{"compound": "Hf0.5Zr0.5O2 in the tetragonal P42/nmc phase with 12.5% scandium and 12.5% tantalum substitution on the cation sublattice", "system": "stress-free, one quasi-random Hf12Zr12Sc4Ta4O64 cell", "method": "LDA", "remark": "the same calculation in r2SCAN+rVV10 missed its lab check", "εr^S (static, mean)": 51.3, "smallest principal value of εr^S (static)": 21.2, "intermediate principal component of the static permittivity tensor (clamped)": 48.5, "largest principal static dielectric constant at fixed strain": 84.2}
{"compound": "Ruddlesden-Popper Sr4Ti3O10", "system": "(001) film at 0% biaxial strain, space group Cmce, the ideal Ruddlesden-Popper cell's axes a ≤ b, single domain at 0 K and fixed strain", "method": "PBEsol", "remark": "the same calculation in r2SCAN+rVV10 missed its lab check", "isotropic average of the static dielectric tensor": 497, "static dielectric constant perpendicular to the film": 39.9, "total (electronic + ionic) dielectric constant along a": 730, "total (electronic + ionic) dielectric constant along b": 730, "εc(0)": 39.9}
{"compound": "8-formula-unit anatase TiO2 supercell with 4 Si substituted for Ti", "system": "one quasi-random cell, stress-free, space group P2221, the ideal anatase cell's axes a ≤ b, single domain at 0 K and fixed strain", "method": "r²SCAN+rVV10 with PBEsol's Born charges and ε∞", "remark": "this method missed its lab check; a very soft mode makes the permittivity uncertain along one axis", "isotropic average of the static dielectric tensor": 19.3, "total (electronic + ionic) dielectric constant along a": 21.8, "total (electronic + ionic) dielectric constant along b": 21.8, "εc(0)": 14.2}
{"compound": "polar orthorhombic (Pca21) ZrO2 with N on 3.12% of the anion sites and compensating vacancies on 1.56% of the O sites", "system": "(111) film at +2% biaxial strain, Zr32O61N2 cell", "method": "r²SCAN+rVV10", "remark": "not checked against measurements", "εr^S (static, mean)": 27.5, "εzz^S (static, z along the film normal)": 27.1, "mean optical dielectric constant": 5.13, "long-axis (a) static dielectric constant, strain-clamped": 22.6, "strain-clamped static dielectric constant εbb": 28.9, "εc at fixed strain (static, polar axis)": 31.0}